Sc$_{6}$MnGa$_{5}$(001) surface (space group Immm, #71), film thickness 13.9 Å / DFT-r2SCAN / calculated band gap: 0.00 eV
Pd$_{5}$Te$_{2}$(001) surface (space group C2/m, #12), film thickness 11.8 Å / DFT-r2SCAN (remark: doubtful: a label or description may not fit the structure that was computed) / surface energy: 0.72 J/m2
Sr$_{5}$SSe$_{4}$(100) surface (space group I4/mmm, #139), film thickness 4.4 Å / DFT-HSE06 / mean distance to the nearest neighbour: 2.905 Å / distance between the film's outermost nuclei: 2.515 Å / shortest distance between two atoms: 2.816 Å
BeLa$_{3}$CrS$_{7}$ (space group P6$_{3}$, #173), neutral S-site vacancy (V$_\text{S}$) (site 1 of 3), calculated in a cell of 24 atoms / DFT-HSE06 (remark: not the ground state) / calculated gap between filled and empty levels: 1.575 eV / net spin moment of the cell: 8 μB / largest spin moment on one atom: 3.602 μB